DFT results

bare monoclinic-phase HfO$_{2}$ ($\bar{1}$11) substrate, N atom (bonded to H and 2 Si, and to Hf of the surface) of intact adsorbed SiMe3(NHSiMe3), adsorbed at an areal density of 0.76/nm²; HSE06 ΔSCF on r2SCAN+rVV10 geometries (remark: its lab check passed, but had no case like this; at best metastable, as a reacted form is lower); core-level N 1s binding energy (from the vacuum level of the adsorbate-free surface, calibrated to one measured line) 403.77 eV
aqueous cleavage of the Si-O bond of Si((CH2)3NH2)(OH)2-OSiH3 (a cluster model of a low-k film or a silane's monolayer) by HF with H3O⁺, microsolvated by 3 additional H2O, c(preassociated etchant) = 1 mol/L, associative path; ωB97M-V/SMD//B3LYP-D4 (remark: this method missed its lab check; in ωB97M-V/SMD it lies below a neighboring minimum, so is no barrier from that side); Gibbs energy of the second transition state relative to the separated reactants (H transfer, 25 °C) -21.2 kJ/mol
bare Mo(110), reaction MoOCl4 → MoCl4* + O* at a full inhibitor layer of 3-hexyne (bound by hexyne → C6H9* + ½ H2; 3.3 per nm²), 1.54 nm² cell, gas at 10 Pa; transition-state theory on r2SCAN+rVV10 (remark: not checked against measurements; from a constrained structure, not a true saddle; the adsorbed precursor is ionized, so this holds only at about one per cell; with estimated vibrations); log10 of the forward rate per site in s⁻¹, ignoring the reverse reaction (400 °C) 4.1
Ru(10-10); r2SCAN+rVV10 (remark: the slab's magnetism may be an artefact); work function 4.87 eV
SiH(NMe2)3 adsorbed on hydroxylated wurtzite ZnO(10-10), with 3.0 terminal OH, 3.0 bridging OH and 3.0 H2O per nm², molecular adsorbate, areal density 0.75 nm⁻²; r2SCAN+rVV10; net Bader charge on the adsorbate 0.05 e; vacuum level shift on adsorption -0.14 eV
a-Si$_{2}$N$_{2}$O (NH$_{2}$: 1.7 nm⁻², OH: 3.4 nm⁻², NH: 3.4 nm⁻²), bis(ethylcyclopentadienyl)ruthenium adsorbed, lateral cell area: 1.18 nm²; ωB97M-V//r2SCAN+rVV10 (remark: not checked against measurements; one patch of a glass that a learned potential made; the slab has a lower form); molecular adsorption energy (negative if bound) -1.05 eV
rearranged form of hydroxylated hexagonal La2O3(0001), with OH, after adsorbing 1.7 HCl per nm², reaction HCl(g) → HCl(surface, split or whole), 1.20 nm² cell; rev-vdW-DF2//r2SCAN+rVV10 (remark: not checked against measurements; a rebuilt layer, which a real surface needn't reach); mean reaction energy (from zero up to this coverage) -2.13 eV; mean reaction energy (from 0.8 per nm² up to this coverage) -2.02 eV
β-Si$_{3}$N$_{4}$, C interstitial (C$_\text{i}$), Cs-symmetric defect, net charge +3; HSE06 at r2SCAN's lattice; mean distance from C to 3 N neighbours (for the defect's C) 1.425 Å
Sn_BV_N centre in freestanding single-layer hexagonal BN; rev-vdW-DF2 (remark: the conduction band edge is a weakly bound state; such values missed their lab check); transition level below conduction band (+1/0) 4.73 eV; transition level below conduction band (0/-1) 0.58 eV
MgO in Fm-3m, interstitial H, charge +1, no free-carrier scattering, 1e20 defects/cm³; PBEsol (partly with r2SCAN force constants) + T-matrix and Boltzmann transport (remark: the same calculation in r2SCAN missed its lab check on dopants that give free carriers; the defect's scattering is probably a little low); lattice thermal conductivity at 300 K (free paths limited by boundaries to 20 nm) 17.2 W/(m K); lattice thermal conductivity at 300 K (free paths limited by boundaries to 100 nm) 26.5 W/(m K); lattice thermal conductivity at 300 K (free paths limited by boundaries to 1000 nm) 34.7 W/(m K)
amorphous oxide with a metal composition of In:Ga:Zn = 3:1:2, 20 O atoms (those within 4 Å of the defect) at an O vacancy holding one H (charge -1; as H on metal; the missing O was bonded to 2 In and 2 Zn; nearest metals In at 1.3 Å, In at 1.7 Å, In at 2.8 Å, Zn at 3.8 Å and Ga at 3.8 Å); r²SCAN (remark: not checked against measurements; a learned potential made the glass; metals trap two of the electrons, and in HSE06 such forms are almost never as stable as charge +1; without the cell's charged background, about 0.2 eV higher per unit of positive charge); mean initial-state O 1s binding-energy shift (relative to the same atoms without the defect) -0.14 eV
the reaction BC* → B* + C* on Si-terminated NiSi2(111); harmonic transition-state theory on r2SCAN+rVV10//rev-vdW-DF2 (remark: the same calculation in rev-vdW-DF2 missed its lab check on barriers; a lower minimum than the products' lies just after the saddle); log10 of the backward rate constant in s⁻¹ (300 °C, per site at unit coverages) 9.3
thermal ALD of Ir on Ir(211) from Ir(C2H4)2Cp, then N2H4, doses: 10 Pa for 2 s then 100 Pa for 10 s, with 5 s purges; a mean-field microkinetic model on RPBE//rev-vdW-DF2 (worse than guessing on published processes) (remark: this model missed its lab check; every site acts as a step edge in the model; the precursor already loosens a ligand as it lands; the model has no sink for the precursor's carbon, so any that stays limits growth; no growth of Ir, with solid C favoured; that may be false, as this functional puts deposition too far uphill); net Ir growth per cycle (100 °C) 0.047 atoms/nm²; net Ir growth per cycle (200 °C) 0.076 atoms/nm²
amorphous In-Ga-Zn oxide (In:Ga:Zn = 5:1:6), O atom (bonded to 1 In and 3 Zn; 2.98 Å from the defect) at an O vacancy holding one H (charge +1; as H on metal; the missing O was bonded to 2 In and 2 Zn; nearest metals Zn at 2.2 Å, In at 2.2 Å, Zn at 2.6 Å, Zn at 2.6 Å and In at 2.7 Å); LAK on r2SCAN geometries (remark: such values missed their lab check; a learned potential made the glass); quadrupole coupling C_Q of ¹⁷O -1.35 MHz
gaseous Lu(OH)2⁻, anion of: dihydroxolutetium; ωB97M-V//ωB97X-D3(BJ); ground-state spin multiplicity 1
Sn_Ta in a-Ta$_{36}$Si$_{14}$N$_{50}$, sample mean, one value per site; PBEsol on r2SCAN geometries (remark: not checked against measurements; a learned potential made the glass; the glass settled further at some sites; only 1 site gave a value); substitution energy (against bulk Sn and bulk Ta) 3.24 eV
aqueous [Ni(C7H5O2)(H2O)5]⁺, octahedral, triplet, ligand bound by 1 carboxyl O; ligand, in any protonation state: benzoate; ωB97M-V/SMD//B3LYP-D4 with no outer waters; intrinsic atomic orbital charge on Ni 1.40 e; intrinsic atomic orbital charge on the benzoate ligand -0.74 e; mean intrinsic atomic orbital charge per water ligand 0.07 e; intrinsic atomic orbital charge on the most positive H 0.434 e; spin population on Ni 1.78
O-vacancy defect near the interface between GeO$_{2}$ and Ge(001), 0.6 Å into the amorphous GeO2 from interface 1, total charge 0, reaction: Ge-Ge + H2 → Ge-H + H-Ge; RPBE (remark: one path at one site in one model; the bonds that change differ from those named; may include a change elsewhere in the stack; not checked against measurements); forward barrier 0.79 eV; reverse barrier 1.25 eV; reaction energy (final less initial state) -0.46 eV
gaseous ZrOF, name: fluorooxozirconium; CCSD(T)//ωB97X-D3(BJ) (remark: not checked against measurements); vertical ionization energy 7.20 eV; adiabatic ionization energy 7.16 eV; vertical electron affinity 1.64 eV; adiabatic electron affinity 1.70 eV; anion vertical detachment energy 1.72 eV
gaseous SOBr2, name: thionyl bromide; CCSD(T)//ωB97X-D3(BJ) (remark: not checked against measurements); vertical ionization energy 10.55 eV; adiabatic ionization energy 10.29 eV; vertical electron affinity 1.08 eV; adiabatic electron affinity 2.64 eV
amorphous oxide with a metal composition of In:Ga:Zn = 4:1:1, In atom (bonded to 6 O at 2.09 to 2.34 Å), sample 3, generated by quenching, no defect introduced; HSE06 on r2SCAN geometries (remark: such values missed their lab check, which had only other elements; a learned potential made the glass); quadrupole coupling C_Q of ¹¹⁵In -220 MHz
polar orthorhombic (Pca21) ZrO$_{2}$ with Ba on 3.12% of the cation sites and compensating vacancies on 1.56% of the O sites, (111) epitaxial film, +3% biaxial strain, alloy modeled by one Zr$_{31}$BaO$_{63}$ SQS; GGA-PBEsol (remark: not checked against measurements); mean static permittivity (at fixed strain) 32.5; static permittivity normal to the film (at fixed strain) 31.2; mean optical permittivity 5.45; static permittivity along the long axis a (at fixed strain) 24.9; static permittivity along b (at fixed strain) 34.2; static permittivity along the polar axis c (at fixed strain) 38.5
Rh2As in Fm-3m, r2SCAN structure; PBEsol + Boltzmann transport with a constant relaxation time (remark: the same calculation in r2SCAN missed its lab check on Hall coefficients for a constant mean free path); ordinary weak-field Hall coefficient at 295 K (negative if electron-like) 2.22 ×10⁻¹⁰ m³/C
gaseous SnCl2Br2, name: dibromodichlorotin; CCSD(T)//ωB97X-D3(BJ) (remark: not checked against measurements); vertical ionization energy 11.21 eV; adiabatic ionization energy 10.60 eV; vertical electron affinity 1.41 eV; adiabatic electron affinity 2.50 eV; anion vertical detachment energy 3.54 eV